Simulation summary

* Fe4CoSn2 (space group R-3m): BEEF-vdW (remark: doubtful: it includes the strain energy of another functional's geometry) formation energy 0.09 eV per atom
* InSbTe₂ (space group R3m): hybrid DFT (HSE06) (remark: doubtful: it includes the strain energy of another functional's geometry) formation energy -0.15 eV per atom